1. SrPt3Ge in P4/nmm: r2SCAN mean Bader charge (Sr) 1.44 e, mean Bader charge (Pt) -0.63 e, mean Bader charge (Ge) 0.44 e
2. Ca2AgUS5 in Cmc21: r2SCAN mean Bader charge (Ag) 0.40 e, mean Bader charge (Ca) 1.55 e, mean Bader charge (U) 2.15 e, mean Bader charge (S) -1.13 e